Calculated properties

Q: What does r²SCAN give for the (10-10) surface of Y3PtAl3Si2 (P-62m) (5.9 Å film)?
A: The surface energy γ is 1.28 J m-2.

Q: What does MS-B86bl give for the (110) facet of tetragonal IrCo2Ni2Al5 (P4mm, tetragonal) (8.2 Å slab)?
A: The density of states N(E) averaged over approximately EF ± 0.2 eV is 0.428 states/eV per atom, the spin polarisation near the Fermi level is 17.66 % and the maximum spin magnetic moment on a single atom is 1.069 μ_B.